Q: What does RPBE//r²SCAN+rVV10 give for the Ge(111) surface with each top-layer Ge bonded to one H, after 0.8 O/nm² are adsorbed (1.25 nm² cell) (remark: r2SCAN+rVV10 missed its lab check on level shifts)?
A: The modification-induced vacuum level shift, measured against the potential deep inside the slab is 0.06 eV.

Task: estimate the RPBE//r²SCAN+rVV10 result for initially bare In0.5Ga0.5As(110), after adsorbing 8.2 Cl per nm² (1.46 nm² cell) (remark: a rebuilt layer, which a real surface needn't reach; r2SCAN+rVV10 missed its lab check on level shifts; the alloy is an ordered stand-in).
Answer: modification-induced vacuum level shift, measured against the potential deep inside the slab 1.21 eV

Q: What does rev-vdW-DF2//r²SCAN+rVV10 give for hydroxylated monoclinic ZrO2 (001) surface with 7.5 bridging OH/nm², after uptake of 5.6 HCl/nm² (1.07 nm² cell) (remark: a rebuilt layer, which a real surface needn't reach)?
A: The modification-induced vacuum level shift, measured against the potential deep inside the slab is 1.60 eV.

Q: What does RPBE//r²SCAN+rVV10 give for GaAs(110) slab, initially bare, with F surface coverage of 13.3 atoms per square nanometre (1.35 nm² cell) (remark: a rebuilt layer, which a real surface needn't reach; r2SCAN+rVV10 missed its lab check on level shifts)?
A: The modification-induced vacuum level shift, measured against the potential deep inside the slab is 1.70 eV.

Q: What does RPBE//r²SCAN+rVV10 give for diamond(100)-(2×1), with one H on each dimer atom, after replacing 7.9 H per nm² by Cl (1.01 nm² cell) (remark: r2SCAN+rVV10 missed its lab check on level shifts)?
A: The modification-induced vacuum level shift, measured against the potential deep inside the slab is 2.13 eV.

Task: estimate the r²SCAN+rVV10 result for initially bare tetragonal SrTiO3(001), TiO2-ended, after adsorbing 5.0 HCl per nm² (1.21 nm² cell) (remark: a rebuilt layer, which a real surface needn't reach).
Answer: modification-induced vacuum level shift, measured against the potential deep inside the slab 1.29 eV

Task: estimate the rev-vdW-DF2//r²SCAN+rVV10 result for clean 4H-SiC(11-20) after uptake of 0.9 HBr/nm² (1.07 nm² cell) (remark: r2SCAN+rVV10 missed its lab check on level shifts).
Answer: modification-induced vacuum level shift, measured against the potential deep inside the slab 0.08 eV